| formula | space group | system | functional | remark | result |
|---|---|---|---|---|---|
| intermetallic SrGa₂ | P6/mmm, #191 | - | SCAN | - | DOS within ~0.2 eV of EF 0.402 states/eV per atom; ⟨vF⟩ 6.065 10⁵ m/s |
| Fe2CoPdNi4 | C2/m | +1.5% uniaxial strain along [010] | LAK | - | DOS within ~0.2 eV of EF 0.394 states/eV per atom; spin polarization near the Fermi level -36.24 %; largest local magnetic moment (spin contribution) 3.260 μ_B |
| ReSTe | R3m, #160 | - | rev-vdW-DF2 | - | DOS within ~0.2 eV of EF 0.780 states/eV per atom; ⟨vF⟩ 3.016 10⁵ m/s |
| B₂C₂Cd₃Pb₃ | P6̄m2, #187 | - | rVV10 | - | DOS within ~0.2 eV of EF 0.425 states/eV per atom |
| C₃NZr₄ | R3̄m, #166 | - | r2SCAN+rVV10 | - | DOS within ~0.2 eV of EF 0.154 states/eV per atom |
| indium bismuth sulfide (InBiS₂) | P6̄m2, #187 | - | SCAN | - | DOS within ~0.2 eV of EF 0.188 states/eV per atom; ⟨vF⟩ 4.137 10⁵ m/s |
| iron sulfide (Fe₂S₃) | R3̄c, #167 | +3% axial strain in the [0001] direction | DFT-PBE | doubtful | DOS within ~0.2 eV of EF 0.679 states/eV per atom |
| yttrium bismuth oxide (Y₂BiO₂) | I4/mmm, #139 | +0.75% (001) biaxial strain | DFT (LDA) | doubtful | DOS within ~0.2 eV of EF 0.122 states/eV per atom |